Computed values

Within DFT (r2SCAN), the Al–H complex (Al<sub>Si</sub>–H<sub>i</sub>) in hafnon (hafnium silicate) (lowest formation energy configuration for each q) (remark: the pair may not be bound; not checked against measurements) is found to have a lowest eigenvalue of the elastic dipole tensor in charge state -2, with the Fermi level at the VBM (positive for lattice expansion) of 6.8 eV, an intermediate principal value of the force dipole tensor (elastic dipole, positive for dilation of the crystal) in the -2 charge state, E<sub>F</sub> at the valence band top of 10.7 eV and a most positive principal value of the elastic dipole tensor for charge state -2, Fermi level pinned at the VBM (positive for an expansive defect) of 27.3 eV. Within r²SCAN on r²SCAN+rVV10 geometries, a C atom (in C2H6N; bonded to 3 H and N, and to 2 Ti of the surface) of reacted SiMe2(NMe2)2 (split into C4H10NSi (on Ti), 2 × H (on Ti) and C2H6N (on Ti)) on adsorbate-free Ti(0001) (adsorbed at a surface density of 0.84 × 10¹⁴ per cm²) (remark: other products may be lower) is found to have a Q<sub>Bader</sub> of C (ground state) of 0.27 e, a net Bader charge of the core-ionized carbon atom, core-hole charge included of -0.81 e and a gain in QTAIM electron population of the adsorbate due to the core hole (exaggerates the charge transfer) of 0.77. Within hybrid DFT (HSE06), the La–H complex (La<sub>Zr</sub>–H<sub>i</sub>) in HZO (HfZrO<sub>4</sub>) in Pc (polar orthorhombic phase, Hf and Zr in alternate (001) planes, charge -1, spin 1/2, about C1 symmetry, nucleus: Zr with 7 O at 2.08 to 2.21 Å, 3.29 Å from the atom with the most spin) (remark: this charge is never the stable one) is found to have a spin density integrated over the atom's Voronoi cell of 0.113 electrons, a s-projected spin magnetization within the atom's PAW sphere of 0.008 electrons, an atomic d spin population ρ<sub>d</sub> (PAW sphere) of 0.081 electrons and a f-orbital spin population in the atom's PAW sphere of 0.001 electrons. Within DFT (r2SCAN), Ta at the coincidence interface of Mo(110) with Ti(0001) (one solute atom per 1.05 nm², matched at 15:14 surface cells, rotated by 0.4°, Ti strained by 1.4% and -0.6%) (remark: not checked against measurements; an idealized interface, with no sites tried inside the Ti; the partner has distorted; the host has moments that may be an artifact) is found to have a solute segregation energy to the free Mo fracture surface relative to a substitutional site in bulk Mo (negative if bound) of 0.01 eV. A C atom (bonded to F and 2 C, and to Ga of the surface; one of 2 alike) of intact adsorbed hexafluorobutadiene on bare GaN(10-10) (coverage 1.01 per nm²) was studied in r²SCAN ΔSCF on r²SCAN+rVV10 geometries (remark: not checked against measurements), where its C 1s CLS vs. gaseous C<sub>4</sub>F<sub>6</sub> (C bonded to 2 C and F) equals -3.24 eV, its initial-state part of the C 1s shift (relative to C bonded to 2 C and F in gaseous C4F6) equals -0.89 eV and its final-state (screening) part of the C 1s shift (relative to C bonded to 2 C and F in gaseous C4F6) equals -2.35 eV. Ca on Zn's site in MgZnSe2 in P-4m2 (an ordered alloy) was studied in r²SCAN+rVV10, where its net atomic charge of Ca from Bader analysis, defect charge state 0 equals 1.48 e. Within HSE06 on r²SCAN geometries, a Ga atom (bonded to 4 O; 3.06 Å from the defect) at an O vacancy (charge +2; the missing O was bonded to 3 Ga; nearest metals Ga at 1.8 Å, Ga at 2.5 Å, Ga at 2.5 Å, Ga at 2.5 Å and Ga at 3.1 Å) in amorphous Ga<sub>2</sub>O<sub>3</sub> (remark: such values missed their lab check; a learned potential made the glass; includes a lasting rearrangement of the glass) is found to have a NQCC C_Q for Ga-71 of 25.3 MHz. oxygen interstitial defect in amorphous In-Ga-Zn oxide of metal composition In:Ga:Zn = 1:4:1 (site whose q = 0 relaxed structure is a peroxide, cation distances 1.92 Å (Ga) and 1.95 Å (Ga) for one O, 2.03 Å (Ga) and 2.06 Å (Zn) for the other) was studied in DFT (r2SCAN) (remark: a learned potential made the glass; not checked against measurements, and a related check on crystals missed; a single hole may be bound too weakly; one site in one model; includes a lasting rearrangement of the glass), where its effective two-electron correlation energy (U_eff) equals -0.52 eV. InGaZnO4 (R3m) with La on 11.1% of the Zn sites (1.4×10²¹ cm⁻³) (crystal with Ga and Zn in separate layers, periodic array of neutral dopants, at the undoped r2SCAN lattice, no spin-orbit coupling) was studied in TASK on r²SCAN geometries (remark: not checked against measurements), where its Fermi level position above the CBM equals 1.223 eV. Within HISS, the Mg–vacancy complex (Mg<sub>In</sub>–v<sub>In</sub>) in c-indium oxide (at In sites with 6 O neighbors (average 2.18 Å) and 6 O neighbors (average 2.19 Å), spin moment 4 μB in the +2 charge state and 3 μB in the +1 charge state) (remark: the same atoms are lower as another defect; such values missed their lab check) is found to have a spectral width of the emission at T = 0 K (e⁻ capture, initial q = +2) of 0.50 eV. Within r²SCAN+rVV10, SiMe3Cl adsorbed on fluorinated bixbyite Y2O3(111), with 9.3 F per nm² (0.52 intact molecules per nm²) (remark: not checked against measurements; one of several forms of this termination; at best metastable, as a reacted form is lower in r2SCAN+rVV10) is found to have an E<sub>ad</sub> (negative values indicate attraction to the surface) of -0.62 eV. One impact of a neutral 5 eV F atom on freestanding 1LG (incident along the normal, aimed at a point 0.1 Å from the highest C atom, on a line that passes 0.10 Å from C at the top and 1.36 Å from C at the top, slab at 0 K, depths below the host's highest atom, negative above it) was studied in r²SCAN molecular dynamics (remark: the total energy wasn't well conserved; one trajectory, not a mean), where its kinetic energy of the substrate at t = 1.1 fs equals 0.00 eV, its kinetic energy of the substrate at t = 8.9 fs equals 0.01 eV, its kinetic energy of the substrate at t = 16.7 fs equals 0.11 eV, its kinetic energy of the substrate at t = 24.7 fs equals 1.36 eV, its kinetic energy of the substrate at t = 32.6 fs equals 3.91 eV and its kinetic energy of the substrate at t = 53 fs equals 2.57 eV. Within RPBE, an individual Y atom on the (0001) surface of Hf (remark: the same calculation in r2SCAN+rVV10 missed its lab check on barriers; the slab's magnetism may be an artefact) is found to have an activation energy for adatom hopping along the easiest direction of 0.091 eV. The etch step (*Si)2(*SiF)SiF + HF(g) → (*Si)2SiF2 + *SiHF (HF breaking the Si-Si dimer bond; biaxially strained by +2%) on fluorine-passivated Si(100)-2×1 surface with one fluorine atom on each dimer atom (simulation cell of 1.23 nm²) was studied in r²SCAN+rVV10 (remark: not checked against measurements), where its ΔE<sub>ads</sub> prior to reaction (< 0 when bound) equals -0.43 eV. A freestanding 1.87-nm-thick (01-11)-oriented thin film of ditantalum nitride (Ta<sub>2</sub>N) in P-3m1 (atomic layers: 24, termination: Ta on N (both faces), unrelaxed first interlayer spacing: 0.18 Å, temperature: 300 K, current direction: [11-2-3]) was studied in RPBE on rescaled r²SCAN geometries (remark: not checked against measurements), where its width-normalized ballistic conductance equals 14.0 G₀/nm, its ballistic conductance per unit area equals 0.573 ×10¹⁵ S/m², its ballistic conductance per unit area relative to bulk equals 0.684 and its (σ/τ)/(σ/τ)_bulk at equal constant τ equals 0.389. Within LAK on r²SCAN geometries, a Ga atom (bonded to 4 O; to 5 O without the defect; 2.77 Å from the defect) at interstitial H (charge -1; as a hydroxyl; nearest metals In at 2.6 Å, Ga at 2.6 Å, In at 2.7 Å, Ga at 2.8 Å and In at 2.8 Å) in amorphous mixed oxide of indium, gallium and zinc in the atomic proportions 2:3:1 (remark: such values missed their lab check; a learned potential made the glass; metals trap two of the electrons, and in HSE06 such forms are almost never as stable as charge +1; includes a lasting rearrangement of the glass) is found to have a NQCC C_Q for Ga-71 of 26.0 MHz. interstitial B at the coincidence interface of B20 CoSi(001) with two sheets of graphene (preferred site, 1 solute/0.77 nm², 4:15 surface cells, twisted by 15°, graphene strained by 0.8% and -3% in plane) was studied in r²SCAN+rVV10 (remark: an idealized interface, with no sites tried inside the graphene; r2SCAN probably overstates its magnetism; may not be fully relaxed; the host has moments that may be an artifact; the interface was relaxed in a higher electronic state), where its distance from the B solute to the nearest Co atom equals 2.00 angstrom, its distance from the B solute to the nearest Si atom equals 2.03 angstrom, its Bader charge of solute B equals -0.90 e and its Voronoi cell volume of the B solute equals 8.3 Å³. The C–vacancy complex (C<sub>P</sub>–v<sub>P</sub>) in zinc-blende indium phosphide (charge +2, Cs symmetry, local vibrational mode: the 2nd highest of 3) was studied in DFT (r2SCAN), where its harmonic isotopic shift Δν relative to ¹²C on ¹³C labeling of the defect's C atom equals -20.1 cm-1. Al_Rh at the Σ3 (111)[1-10] STGB in CsCl-type RhAl (Γ = 1/0.61 nm⁻² (antisite atoms)) was studied in RPBE (remark: not checked against measurements; the fracture surfaces are metastable), where its segregation energy at the free surface minus that at the interface per antisite atom (both negative if bound), for the most stable site on either fracture surface equals -0.85 eV. Within HSE06+D3(BJ)//r²SCAN+rVV10, an adsorbed bismuth cluster of 4 atoms on single-layer MoTe<sub>2</sub> (putative global minimum, unreacted with the surface) (remark: the same calculation in r2SCAN+rVV10 missed its lab check) is found to have an E<sub>b</sub>/n relative to isolated adatoms (positive = attractive) of 1.72 eV, a mean adsorption energy per atom relative to free atoms (positive = exothermic) of 2.40 eV and a dissociation energy into adsorbed 2-atom and 2-atom clusters of 3.04 eV. the aqueous conversion of [Pt(C2H4NO2)(OH)(H2O)] (square planar, singlet, ligand bound by 1 amine N and 1 carboxyl O) to [Pt(C2H4NO2)(OH)(H2O)2] (square planar, singlet, ligand bound by 1 amine N) (balanced by liquid water; ligand, in any protonation state: glycinate) was studied in r²SCAN-D4/SMD//B3LYP-D4 with no outer waters (remark: not checked against measurements), where its standard Gibbs energy change at 25 °C equals 33.9 kJ mol⁻¹. gaseous thiophene was studied in G0W0@ωB97X-D3(BJ)//ωB97X-D3(BJ) (remark: not checked against measurements), where its vertical ionization energy from occupied level 10 (counted from the HOMO, degenerate levels as one) equals 23.0 eV, its vertical ionization energy from occupied level 11 (counted from the HOMO, degenerate levels as one) equals 23.1 eV and its vertical ionization energy from occupied level 12 (counted from the HOMO, degenerate levels as one) equals 27.0 eV. Within LAK on r²SCAN geometries, an O atom (bonded to 2 In and 1 Zn; 2.89 Å from the defect) at an O vacancy with one H 3.5 Å away (charge -1; as H on metal; the missing O was bonded to 3 In and 1 Ga; the metals nearest to the vacant site are In at 1.6 Å, In at 1.8 Å, In at 2.2 Å, Zn at 3.5 Å and Ga at 3.6 Å) in amorphous InGaZnO<sub>4</sub> (remark: such values missed their lab check; a learned potential made the glass; metals trap two of the electrons, and in HSE06 such forms are almost never as stable as charge +1) is found to have a NQCC C_Q for ¹⁷O of 4.61 MHz. Within DFT (r2SCAN), O on As's site near the interface of Al2O3 on As-terminated In0.5Ga0.5As(001) (4.4 Å into the In0.5Ga0.5As from interface 1, the upper As-terminated (001) face of In0.5Ga0.5As against Al2O3, at a site bonded to 2 Ga + 2 In) (remark: one site in one model; shallow levels aren't counted) is found to have a stable charge state for E<sub>F</sub> from E<sub>V</sub> to E<sub>C</sub> in In<sub>0.5</sub>Ga<sub>0.5</sub>As of 1 e.